unfunctionalized hexagonal La2O3(0001), ligand transfer O* + Hhfac → O-H* + hfac*, which hands hfac to a top La atom (originally bonded to 6 O), 1.20 nm² slab cell by r2SCAN+rVV10 → change in zero-point energy from the separated reactants to the product 0.00 eV
amorphous phase of LaAlO3, reaction Al-O + H2O → Al-OH + H-O of one molecule with one Al-O bond, attack on Al with 4 O ligands, at one bond of length 1.71 Å selected for a low TS, leaving O attached to 1 Al and 2 La at 128° and 130° relative to the bond by r2SCAN+rVV10 (remark: a learned potential made the glass; other bonds change too; the attacked bond doesn't fully break; includes a lasting rearrangement of the glass) → zero-point energy correction to the reaction energy (relative to the free gas and the empty glass) 0.12 eV
otherwise H-terminated Si(110), reaction SbH3(g) → SbH2* + H* (dissociative adsorption) at two top atoms that face each other across a trough (bare Si and bare Si), in-plane supercell area 1.25 nm² by r2SCAN+rVV10 → zero-point correction to ΔE_rxn, from the separated reactants to the product 0.09 eV
a-Si3N4 with 4.3 NH2/nm² and 4.3 NH/nm², etch step (*N)2(*NH)SiF + HF(g) + NH3(g) → (*N)2SiF2 + *NH2 + NH3(g) (HF breaking the Si-N back bond (to *NH), with NH3 as the proton's relay), at the Si atom initially bonded to one F (1.61 Å) and three N (1.70, 1.78, 1.82 Å), 1.70 Å bond cleaved, 1.16 nm² surface cell by r2SCAN+rVV10 (remark: its edge-sharing tetrahedra may be unusually reactive; one patch of a glass that a learned potential made; one site of one small amorphous model; other bonds change too; the surface is metastable, as it has a lower form) → vibrational zero-point energy of the separated products relative to that of the separated reactants 0.10 eV
Ge(110) with every top Ge atom bearing a single F, etch step (*Ge)GeF3 + Cl2(g) → *GeCl + GeClF3(g) (Cl2 breaking the last Ge-Ge back bond; once the site has reacted with 2 F2), 1.36 nm² slab cell by r2SCAN+rVV10 → difference in zero-point vibrational energy between the separated products and the separated reactants 0.02 eV
amorphous phase of Zr2Al2O7, reaction Al-O + HCl → Al-Cl + H-O of one molecule with one Al-O bond, attack on Al in one AlO4 unit, breaking a representative 1.83 Å bond to O with 3 Al and 1 Zr neighbors at 92°, 101° and 110° to that bond by r2SCAN+rVV10 (remark: a learned potential made the glass; other bonds change too; the molecule falls apart with no barrier; the attacked bond doesn't fully break; includes a lasting rearrangement of the glass) → zero-point energy correction to the reaction energy (relative to the free gas and the empty glass) 0.18 eV
hydroxylated monoclinic HfO2(-111), with 2.3 terminal OH and 2.3 bridging OH per nm², reaction O-H* + NiCp2 → O-Ni(C5H5)* + CpH (first ligand exchange), 1.31 nm² cell by r2SCAN+rVV10 (remark: a structure isn't fully relaxed) → zero-point vibrational contribution to the energy of reaction, from isolated reactants to isolated products -0.02 eV
five-coordinate site of α-AlF3(01-12), ligand transfer F* + SiBr4 → Br* + SiFBr3, which hands Br to a top Al atom (originally bonded to 5 F), 1.92 nm² slab cell by r2SCAN+rVV10 (remark: the ligand ends on another atom) → difference in zero-point vibrational energy between the separated products and the separated reactants 0.00 eV
amorphous phase of HfSiO4, reaction Si-O + HCl → Si-Cl + H-O of one molecule with one Si-O bond, at a representative 1.65 Å Si–O bond, with the attacked Si coordinated by 4 O, and the leaving O by 1 Si and 2 Hf at 125° and 137° to that bond by r2SCAN+rVV10 (remark: a learned potential made the glass; other bonds change too) → zero-point energy correction to the reaction energy (relative to the free gas and the empty glass) 0.14 eV
LiF surface with (100) orientation, ligand transfer F* + B(NMe2)3 → NMe2* + BF(NMe2)2, which hands NMe2 to a top Li atom (originally bonded to 5 F), 1.18 nm² slab cell by r2SCAN+rVV10 (remark: a surface atom is also pulled from its site; the product has a lower form) → difference in zero-point vibrational energy between the separated products and the separated reactants 0.04 eV
amorphous Si2N2O terminated with 1.7 NH2, 3.4 OH and 3.4 NH groups per nm², etch step (*N)(*O)2SiF + HF(g) + NH3(g) → (*N)(*O)SiF2 + *OH + NH3(g) (HF breaking the Si-O back bond, with NH3 as the proton's relay), initial d(Si–F) = 1.59 Å, d(Si–O) = 1.62 and 1.62 Å, d(Si–N) = 1.70 Å at the reacting Si, cleaved bond 1.62 Å, cell area 1.18 nm² by r2SCAN+rVV10 (remark: its edge-sharing tetrahedra may be unusually reactive; one patch of a glass that a learned potential made; one site of one small amorphous model; the surface is metastable, as it has a lower form) → vibrational zero-point energy of the separated products relative to that of the separated reactants 0.10 eV
amorphous SnO2, reaction Sn-O + HBr → Sn-Br + H-O of one molecule with one Sn-O bond, at one 2.06 Å bond picked as typical, with the attacked Sn bonded to 5 O, and the leaving O to 3 Sn at angles of 119° and 131° to the bond by r2SCAN+rVV10 (remark: a learned potential made the glass; other bonds change too; the molecule falls apart with no barrier) → zero-point energy correction to the reaction energy (relative to the free gas and the empty glass) 0.18 eV